Calculated properties

Formula	Symmetry	Case	Theory	Remark	Result	experiment
trigonal Te	P3121	-	GGA-PBEsol	-	bulk modulus 49 GPa	bulk modulus 23.02 GPa (hexagonal)
CoNi7Ge4Si4	Pm, monoclinic	-1% (010) biaxial strain	GGA-PBEsol	-	volume 12.3 Å³ per atom	-
hcp zinc metal	-	-	GGA-PBE	-	density of states within about 0.2 eV of the Fermi level 0.280 states/eV per atom; mean Fermi velocity 11.59 10⁵ m/s; Drude plasma energy (mean over directions) 9.375 eV; Drude plasma energy (in the basal plane) 8.553 eV; Drude plasma energy (along c) 10.83 eV; resistivity times mean free path, ρλ (mean over directions) 7.819 10⁻¹⁶ Ω m²	plasma energy 10 eV
La2TiCoS6	Fm-3m	-	r²SCAN	doubtful	net moment 0.10 μB per atom	-
fluorite-type PtGa2	Fm-3m, cubic	-	GGA-PBE	-	energy of formation -0.57 eV per atom	-
A15 trivanadium silicide	-	-2% (001) biaxial strain	GGA-PBE	-	density 5.889 g/cm³; mean distance to the nearest neighbour 2.364 Å; shortest distance from V to its first shell of neighbours 2.231 Å; longest distance from V to its first shell of neighbours 2.932 Å; strain normal to the (001) plane 2.162 %	unstrained V3Si (A15, Pm-3n): density 5.7 g/cm³
SnMoS5	Pmn21	-	GGA-PBEsol	-	computed band gap 0.00 eV	-
Ti3MoSi4	Pm, monoclinic	-	GGA-PBE	-	density of states within about 0.2 eV of the Fermi level 0.607 states/eV per atom	-
NaBiSn2O6	P4mm	at 3 GPa	GGA-PBE	-	hole mass (harmonic mean over directions) 1.937 m_e	-
ScInAl2N4	P3m1, trigonal	at a pressure of 3 GPa	r²SCAN	-	lowest optical phonon at the zone centre (negative if imaginary) 74.77 cm⁻¹; mean electronic relative permittivity 5.393; long-wavelength refractive index (mean over directions) 2.322	-
Sb4P3Cl3	Cm	-	MACE-MPA-0 (machine-learned potential)	-	bulk modulus 9 GPa	-
rock-salt NaBr	Fm-3m	-	PBEsol0	-	computed smallest direct gap 5.990 eV	band gap 7.5 eV (NaCl structure, approximate value)